Simulation summary

When the (0001) surface of Zr9Sn3C8 [R-3m] is calculated with DFT-r2SCAN (remark: on (0001), with the saddle 0.95 eV below the gas), the energy barrier for dissociating gaseous O2 on the surface (r²SCAN) is 0.00 eV. When Be on Al's site in AgAlSeS [P1] is calculated with the study of a defect (r2SCAN+rVV10, against HSE06's band edges, with one trapped carrier's self-interaction removed), the mid-gap defect formation energy in the most favourable chemical-potential limit is 0.37 eV. When Nb15MnC16 [Im-3m] is calculated with DFT-PBEsol, the volume per atom is 11 A^3/atom. We ran DFT-r2SCAN on CoGeAs [P2_1/c] and found that its shear modulus is 75 GPa and its tensile modulus is 189 GPa. When MnV2O7 [Pa-3] (element: O, u: Mn 0) is calculated with r2SCAN+U with 0 eV on Mn, the surface oxygen vacancy formation energy is 0.37 eV. When VRe4C3 [P-6m2] is calculated with DFT-r2SCAN, the D_calc is 15.79 g/cm³, the energy above the convex hull of competing phases is 65 meV atom⁻¹, the E_coh per atom is 7.36 eV per atom and the density of states at the Fermi energy is 0.36 per eV per atom. When zinc-blende ZnS [F-43m] is calculated with r2SCANh, the net magnetic moment μ is 0.0 μB/atom. We ran DFT-r2SCAN on Co4GeP3 [P21/m] (remark: the magnetic order is undecided) and found that its maximum atomic magnetic moment μ_max is 0.24 Bohr magnetons, its magnetisation μ_0M is 0.06 T, its magnitude of the spin polarisation of the Fermi-level density of states is 47 % and its magnetic energy difference ΔE = E_other − E_FM (lowest-energy other order) is 0.0 meV per magnetic atom. When Bi2ZnO4 [P4_2/mbc] is calculated with DFT-r2SCAN, the volume per atom is 16 A^3/atom. We ran DFT-r2SCAN on Ca2Pd4Zn3 [Cmce] and found that its volume per atom is 18 A^3/atom. We ran DFT-r2SCAN on Sr32RhSn15 [Im-3m] (remark: the magnetic order is undecided) and found that its net magnetic moment μ is 0.0 μB/atom. We ran DFT-PBEsol on the (01-14) surface of Co3Ir2Zn2Ga4 [P-3m1] (non-spin-polarized) and found that its γ_surf is 1.6 J m⁻². When LiMgCuAl [F-43m] is calculated with DFT-PBEsol, the compression modulus is 70 GPa. When Hf3GeN [Cmcm] is calculated with DFT-r2SCAN, the elongation of the Wulff shape is 1.23, the Wulff shape flatness is 1.03, the Wulff area ratio A_{hkl}/A_total for the dominant form is 53 %, the average surface energy of the equilibrium crystal shape is 1.90 J m⁻², the formation energy of a 5 nm nanoparticle is -0.963 eV per atom and the Wulff shape sphericity Ψ is 0.91. We ran DFT-HSE06 on MgBeSi2N4 [Pc] and found that its computed minimum vertical gap between the valence and conduction bands is 6.66 eV, its D_calc is 3.21 g/cm³ and its energy above the convex hull of competing phases is 44 meV atom⁻¹. When the (110) surface of ZrAu [P4/nmm] is calculated with DFT (LDA), the WF is 4.4 eV.